Calculated properties

Compound	Symmetry	System	Functional	Result
KAuCl2(100)	C2/m, no. 12	film 8.1 angstroms in thickness	DFT-PBEsol	average nearest-neighbor distance ⟨d_NN⟩ 2.455 angstrom; shortest interatomic distance d_min 2.247 angstrom
ilmenite-type ZnTiO3	R-3	(10-11) surface, 12.5 Å film	DFT-PBEsol	electron affinity (EA) 3.89 eV
Sn3GeSe4(010)	P2/c, no. 13	film 16.6 angstroms in thickness	DFT-r2SCAN	ionization energy 4.45 eV
copper disulphide (CuS2)	R-3m, no. 166	-	DFT-HSE06	density of states N(E) averaged over approximately E_F ± 0.4 eV 0.334 states/eV per atom